Simulation summary

r2SCAN + spin-orbit coupling run on orthorhombic Sc2GeS4 (Pnma, no. 62), p-type transport finished: peak relaxation-time-normalized power factor at 900 K = 17 ×10¹⁰ W/(m K² s)
r2SCAN + spin-orbit coupling run on Y2Mo4O15 (P21/c), electrons finished: peak relaxation-time-normalized power factor at 600 K = 3.0 ×10¹⁰ W/(m K² s), peak relaxation-time-normalized power factor at 900 K = 2.9 ×10¹⁰ W/(m K² s)
HSE06 + spin-orbit coupling run on hexagonal W3MoSe4S4 (P-6m2, no. 187), p-type transport finished: highest power factor normalised by the relaxation time at 300 K with a Seebeck coefficient of magnitude no less than 100 microvolts per K = 2.1 ×10¹⁰ W/(m K² s), highest power factor normalised by the relaxation time at 600 K with a Seebeck coefficient of magnitude no less than 100 microvolts per K = 5.3 ×10¹⁰ W/(m K² s), highest power factor normalised by the relaxation time at 900 K with a Seebeck coefficient of magnitude no less than 100 microvolts per K = 17 ×10¹⁰ W/(m K² s)
r2SCAN + spin-orbit coupling run on Sr5Ca3Si4 (Pm), electrons (remark: The undoped crystal's own electrons and holes change the coefficient by 10 μV/K or more up to 10¹⁹ per cm³ at 900 K, and the second set's often at heavier doping and lower temperature too. Those values hang on the gap, and on giving electrons and holes the same relaxation time. r2SCAN usually makes a gap too narrow. HSE06 gives these bands a gap of 0.84 eV) finished: peak relaxation-time-normalized power factor at 600 K = 18 ×10¹⁰ W/(m K² s), peak relaxation-time-normalized power factor at 900 K = 31 ×10¹⁰ W/(m K² s)